Calculated properties

wurtzite AlN with 25% Mg and 12.5% Ta on the cation sublattice, (0001) film, 0% biaxial strain, one Al30Mg12Ta6N48 SQS
functional: r2SCAN+rVV10
mean Born effective charge of Al (perpendicular to c): 2.63 e
mean Born effective charge of Al (along c): 2.73 e
mean Born effective charge of Ta (perpendicular to c): 3.75 e
mean Born effective charge of Ta (along c): 4.47 e
mean Born effective charge of Mg (perpendicular to c): 1.82 e
mean Born effective charge of Mg (along c): 2.03 e

amorphous multicomponent oxide with In, Ga and Zn cations in a mole ratio of 2:1:3, Zn atom (bonded to 4 O at 1.90 to 2.08 Å) (the lower in coupling of 2 such), pristine structure from quench run 1
functional: HSE06 on r2SCAN geometries
remark: such values missed their lab check; a learned potential made the glass; the sign means little, as η is near 1
quadrupole coupling C_Q of ⁶⁷Zn: 18.7 MHz

amorphous InGaZnO4 (cooled at 3 K/ps), O atom (bonded to 1 In, 1 Ga and 2 Zn; 2.99 Å from the defect) at an O vacancy holding one H (charge -1; as H on metal; the missing O was bonded to 1 Ga and 3 Zn; nearest metals Zn at 2.0 Å, Ga at 2.0 Å, In at 2.1 Å, Zn at 2.8 Å and Ga at 2.9 Å)
functional: r²SCAN
remark: not checked against measurements; a learned potential made the glass; metals trap two of the electrons, and in HSE06 such forms are almost never as stable as charge +1; without the cell's charged background, about 0.2 eV higher per unit of positive charge; with the core hole its sign may differ
initial-state O 1s binding-energy shift (relative to its element's mean in the defect-free film): 0.41 eV
initial-state O 1s binding-energy shift (relative to the same atom without the defect): -0.10 eV

slab of Si(100)-(2×1) with one NH2 and one H bonded to every dimer, NH2 lining one side of the row and H the other, etch step (*Si)2(*SiH)Si(NH2) + HF(g) + H2O(g) → (*Si)2(*SiH)SiF + H2O(g) + NH3(g) (HF replacing NH2, with H2O as the proton's relay), periodic slab with a lateral area of 1.18 nm²
functional: transition-state theory on r2SCAN+rVV10
remark: this method missed its lab check on barriers
log10 of the rate constant of crossing the barrier in s⁻¹ (from the adsorbed state, 25 °C): 5.3
log10 of the rate constant of crossing the barrier in s⁻¹ (from the adsorbed state, 250 °C): 8.4
log10 of the rate constant of crossing the barrier in s⁻¹ (from the adsorbed state, 600 °C): 10.0

single copper adatom on the (111) surface of rhodium with quarter-monolayer chlorine coverage
functional: RPBE
remark: the same calculation in r2SCAN+rVV10 missed its lab check on metal adatoms; the adatom is metastable, as it's lower once it enters or rearranges the surface; the added element's arrangement is assumed
adsorption energy from the free atom (negative if bound): -2.627 eV

gas-phase dissociation MoF5(NHtBu)⁺ → MoF4(NHtBu)⁺ + F
functional: ωB97M-V//ωB97X-D3(BJ)
remark: not checked against measurements; the ion is at best metastable
dissociation energy at 0 K: 2.44 eV

C11b Ni2Ta, structure optimized with r2SCAN
functional: LAK
remark: the lattice has imaginary phonons at 295 K in one or more functionals
product ρλ of resistivity and mean free path (constant mean free path, along a): 12.5 ×10⁻¹⁶ Ω m²
product ρλ of resistivity and mean free path (constant mean free path, along c): 19.0 ×10⁻¹⁶ Ω m²
product ρλ of resistivity and mean free path (constant mean free path, from the conductivity's mean over directions): 14.1 ×10⁻¹⁶ Ω m²

alpha-quartz SiO2 [P3221], C on O's site next to N on O's site, charge 0, spin 1/2, about C1 symmetry, nucleus: O with 2 Si at 1.61 to 1.62 Å, 2.75 Å from the atom with the most spin
functional: HSE
net p spin on the atom (in its PAW sphere): 0.014 electrons

bare Mo(110) surface, ordered monolayer of the amine C18H39N (R-NH2 → RNH2*, R = octadecyl), areal density 3.58 nm⁻², 1-molecule supercell
functional: optB88-vdW on rev-vdW-DF2 geometries
remark: not checked against measurements
reaction energy per molecule (from the uncoated surface and the gas, negative if favourable): -3.26 eV

two-atom system of uncharged Si and Cd in free space, lowest-energy state found, with respect to the isolated atoms
functional: scalar-relativistic r2SCAN
remark: not checked against measurements
interaction energy (1.1 Å apart): 67.74 eV
interaction energy (1.2 Å apart): 43.85 eV
interaction energy (1.3 Å apart): 28.87 eV
interaction energy (1.4 Å apart): 19.14 eV
interaction energy (1.5 Å apart): 12.63 eV
interaction energy (1.6 Å apart): 8.185 eV

rock salt GaN with Zn on 16.7% of the cation sites and Ti on 16.7% of the cation sites, stress-free, one quasi-random Ga32Zn8Ti8N48 cell
functional: HSE06 on r2SCAN+rVV10 geometries
remark: the same calculation in r2SCAN+rVV10 missed its lab check
energy relative to the wurtzite phase: 636.9 meV per formula unit

Hf(NEtMe)4 adsorbed on bare β-Ga2O3(010), molecularly adsorbed at 0.49 per nm²
functional: r2SCAN+rVV10
remark: partly dissociated, with a bond stretched by over 18%; the surface is metastable, as it has a lower form; a bond of the surface opens
shortest bond from adsorbate Hf to surface O: 2.06 Å
shortest bond from adsorbate N to surface Ga: 1.95 Å
largest change in Hf-N bond length on adsorption: 0.546 Å
largest change in C-N bond length on adsorption: 0.062 Å
largest change in C-H bond length on adsorption: -0.019 Å